Compound & System & Method & Remark & Result \\
\hline
the aqueous reaction H2O2 + Hf(NH2)3(NHHf(NH2)3) → Hf(NH2)4 + Hf(NH2)3(OOH) & undissociated molecules at 1 mol/L in pure water, no explicit solvent & PBE0-D3(BJ)/SMD//B3LYP-D4 & checked against only a few measurements & ΔG of reaction (25 °C) -57.7 kJ/mol \\
reaction in which Br2 in water oxidizes the indium–arsenic bond of the InAs model cluster In(OH)2(H2O)-AsH2 & 3 further explicit waters, etchant at 1 mol/L, an alternative to the lowest path found, multistep oxidation & r²SCAN-D4/SMD//B3LYP-D4 & this method missed its lab check; rough, as a constrained structure stands in for a saddle; the metal has fewer neighbors than in many solids, so may react far more easily than its film; the metal may hold too few waters; ωB97M-V's barriers on metals are below measured ones & ΔG‡(25 °C, largest rise from reactants or any earlier minimum) 25.7 kJ/mol \\
amorphous In-Ga-Zn oxide (In:Ga:Zn = 3:2:1) & Ga atom (bonded to 4 O at 1.79 to 1.94 Å), defect-free, quenched sample 2 & r²SCAN with semicore states & such values missed their lab check; a learned potential made the glass & ⁷¹Ga quadrupolar coupling constant C_Q 25.2 MHz \\
V(NMe2)4 adsorbed on α-cristobalite SiO2(101) with 4.9 single silanols per nm² & coverage 0.61 per nm², intact & r²SCAN+rVV10 & this method missed its lab check; at best metastable, as a reacted form is lower in r2SCAN+rVV10 & E_ads (negative for stable adsorption) -0.98 eV \\
[Ta(C3H6NO3)(OH)4] species in an aqueous medium & octahedral, singlet, ligand bound by 1 alcohol O and 1 carboxyl O, protonated at amine N; ligand, in any protonation state: L-serinate & ωB97M-V/SMD//B3LYP-D4 with no outer waters & - & Wiberg bond order from Ta to the ligand's alcohol O 0.84; WBI of the Ta–O bond to the ligand's carboxyl group 0.39; WBI_min(Ta–OH) 0.62; max. WBI(Ta–OH) 0.88 \\
gaseous BMe(NMe3) & name: methyl(trimethylamine)boron & ωB97M-V//ωB97X-D3(BJ) & - & cation relaxation energy (E_relaxed − E_neutral geometry) -0.59 eV \\
AlN (wurtzite), Mg content 25% and Ti content 25% of cation sites & stress-free, one quasi-random Al24Mg12Ti12N48 cell & r²SCAN+rVV10 & - & mean Bader charge on Al atoms 2.50 e; mean Bader charge on Mg atoms 1.70 e; mean Bader charge on Ti atoms 2.02 e; mean Bader charge on N atoms -2.18 e \\
amorphous In-Ga-Zn oxide (In:Ga:Zn = 5:1:6) & O atom (bonded to 3 In and 1 Zn; 3.36 Å from the defect) at an O vacancy holding one H (charge +1; as H on metal; the missing O was bonded to 1 In and 3 Zn; nearest metals Zn at 1.8 Å, In at 2.1 Å, Zn at 2.4 Å, Zn at 2.4 Å and In at 3.6 Å) & DFT (r2SCAN) & not checked against measurements; a learned potential made the glass; without the cell's charged background, about 0.2 eV higher per unit of positive charge; with the core hole its sign may differ & ΔE_B(O 1s, initial state) with respect to the pristine-film O average 0.31 eV; O 1s binding energy shift in the initial-state approximation, relative to the same atom without the defect 0.16 eV \\
low-density amorphous structure of InGaZnO4 at 4.75 grams per cubic centimetre & O atom (bonded to 2 In and 1 Zn; 2.52 Å from the defect) at an O vacancy (charge 0; the missing O was bonded to 3 In; nearest metals In at 1.9 Å, In at 2.0 Å, In at 3.0 Å, Zn at 3.3 Å and In at 3.6 Å) & HSE06 on r²SCAN geometries & such values missed their lab check; a learned potential made the glass & ¹⁷O quadrupole coupling constant (C_Q) 5.61 MHz \\
F-passivated 2×1 Si(100) surface with each dimer atom capped by a single F & recoil ejection of SiF from the surface, kick 25° from the outward normal at a random open azimuth to the group SiF as a whole, which has 3 Si-Si bonds to the surface and whose Si lies 1.51 Å below the highest atom, 1.18 nm² cell at 0 K, one trajectory after a recoil of 8.762 eV & r²SCAN molecular dynamics & - & restoring force on SiF at 10.4 fs 3.34 eV/Å; restoring force on SiF at 20.09 fs 4.23 eV/Å; restoring force on SiF at 33.67 fs 2.30 eV/Å; restoring force on SiF at 52.88 fs 1.28 eV/Å; restoring force on SiF at 70.94 fs 0.91 eV/Å; restoring force on SiF at 95.08 fs 0.63 eV/Å \\
amorphous oxide with a metal composition of In:Ga:Zn = 1:3:6 & 7 In atoms, defect-free, quenched sample 3 & DFT (r2SCAN) & not checked against measurements; a learned potential made the glass & standard deviation of the initial-state In 1s core-level shift across atoms 0.18 eV; most negative initial-state In 1s XPS chemical shift from the mean binding energy -0.30 eV; highest initial-state In 1s core-level shift (CLS) with respect to the atoms' mean binding energy 0.23 eV \\
C49 ZrSi2 & (111) top surface, current along [10-1], single crystal with fully diffuse surfaces & r²SCAN + a Boltzmann size-effect model & not checked against measurements; its bulk resistivity comes from a calculation that missed its lab check & line resistivity at 295 K (5 nm CD, aspect ratio 1) 39.8 μΩ cm; line resistivity at 295 K (10 nm CD, aspect ratio 1) 26.7 μΩ cm; line resistivity at 295 K (20 nm CD, aspect ratio 1) 19.8 μΩ cm \\
freestanding GaN thin film with (0001) orientation and 10 cation layers derived from the wurtzite structure (P63mc) & bare & r²SCAN+rVV10 & this method missed its lab check; the relaxation didn't fully converge & bulk-referenced out-of-plane strain between cation planes 7 and 8 (labeled from the face with positive bound polarization charge) -0.4 %; bulk-referenced out-of-plane strain between cation planes 8 and 9 (labeled from the face with positive bound polarization charge) -0.2 %; bulk-referenced out-of-plane strain between cation planes 9 and 10 (labeled from the face with positive bound polarization charge) 0.5 % \\
the Al adatom on Al-terminated D022 Al3Hf(001) & top atoms shifted to the lowest form found in the cut's own cell & DFT (r2SCAN) & not checked against measurements & effective formation energy E_f,eff at T = 300 °C, referenced to the stoichiometric bulk 0.32 eV \\
product complex of the gas-phase ligand exchange Pt(MeCp)(CH3)3 + AlH(CH3)2 → PtH(MeCp)(CH3)2 + Al(CH3)3 & singlet & PW6B95-D3(BJ)//ωB97X-D3(BJ) & not checked against measurements & enthalpy change from the free reactants at 298 K -104.4 kJ/mol \\
Ga-Zn-O in the amorphous phase (Ga:Zn at. ratio 1:1) & O atom (bonded to 1 Ga and 2 Zn; 2.52 Å from the defect) at an O vacancy holding one H (charge +1; as H on metal; the missing O was bonded to 2 Ga and 1 Zn; nearest metals Zn at 1.9 Å, Ga at 2.1 Å, Ga at 2.2 Å, Ga at 3.2 Å and Zn at 3.2 Å) & LAK on r²SCAN geometries & such values missed their lab check; a learned potential made the glass & ¹⁷O quadrupole coupling constant (C_Q) 4.45 MHz \\